{"formula": "BeRb2S2", "sg": "Ibam", "xc": "r2SCAN+rVV10", "magnetic moment per atom [Bohr magnetons per atom]": 0.00}
{"formula": "alpha-CsI3Pb", "xc": "r2SCAN+rVV10", "magnetic moment per atom [Bohr magnetons per atom]": 0.00}
{"formula": "Li2MoN2", "sg": "P63/mmc", "xc": "r2SCAN meta-GGA", "magnetic moment per atom [Bohr magnetons per atom]": 0.00}
{"formula": "BaGeO9Si3", "sg": "P-6c2", "xc": "r2SCAN meta-GGA", "magnetic moment per atom [Bohr magnetons per atom]": 0.00}
{"formula": "Ba3ZrO5", "sg": "I4/mcm", "xc": "r2SCAN meta-GGA", "magnetic moment per atom [Bohr magnetons per atom]": 0.00}
{"formula": "Al2Ba2Be4O9", "sg": "P-62c", "xc": "r2SCAN meta-GGA", "magnetic moment per atom [Bohr magnetons per atom]": 0.00}
{"formula": "GaInO6Te", "sg": "P312", "xc": "r2SCAN meta-GGA", "magnetic moment per atom [Bohr magnetons per atom]": 0.00}
{"formula": "HfNi2Si2", "sg": "I4/mmm", "xc": "r2SCAN meta-GGA", "magnetic moment per atom [Bohr magnetons per atom]": 0.00}
{"formula": "LaRh", "sg": "P63/mmc", "xc": "DFT (PBEsol)", "magnetic moment per atom [Bohr magnetons per atom]": 0.00}
{"formula": "NaCl-type HgPo", "xc": "DFT (PBEsol)", "magnetic moment per atom [Bohr magnetons per atom]": 0.00}
{"formula": "N7Si4SrY", "sg": "P63mc", "xc": "r2SCAN meta-GGA", "magnetic moment per atom [Bohr magnetons per atom]": 0.00}
{"formula": "S4Sn3Sr", "sg": "Cm", "xc": "r2SCAN meta-GGA", "magnetic moment per atom [Bohr magnetons per atom]": 0.00}
{"formula": "Bi2NaTe4", "sg": "R-3m", "xc": "r2SCAN meta-GGA", "magnetic moment per atom [Bohr magnetons per atom]": 0.00}
{"formula": "CsCuTe3Th", "sg": "Cmcm", "xc": "r2SCAN meta-GGA", "magnetic moment per atom [Bohr magnetons per atom]": 0.00}
{"formula": "BeCuSe2Tl", "sg": "Cmme", "xc": "r2SCAN+rVV10", "magnetic moment per atom [Bohr magnetons per atom]": 0.00}
{"formula": "hexagonal GeSe", "xc": "r2SCAN+D4", "magnetic moment per atom [Bohr magnetons per atom]": 0.00}